DFT results

Within r2SCAN, Os2AcSi2 in I4/mmm, No. 139 is found to have a permittivity at 633 nm (ε1) of 5.5 and a permittivity at 633 nm (ε2) of 9.3. Within r2SCAN, Al4PdLa2Ge2 in I4/mmm, No. 139 is found to have a states at the Fermi level per eV per atom of its element (La 5d) of 0.85, a states at the Fermi level per eV per atom of its element (La 4f) of 0.15, a states at the Fermi level per eV per atom of its element (Pd 4d) of 0.12, a states at the Fermi level per eV per atom of its element (Al 3p) of 0.17, a states at the Fermi level per eV per atom of its element (Ge 4s) of 0.020 and a states at the Fermi level per eV per atom of its element (Ge 4p) of 0.35.